formula & symmetry & functional & remark & formation energy referenced to the Amm2 phases of In3GaPSb3 and In3AlPSb3 [meV per atom] \\
\hline
orthorhombic AlGaIn6P2Sb6 & Imm2 & PBEsol0 & doubtful: it includes the strain energy of another functional's geometry & 0.085 \\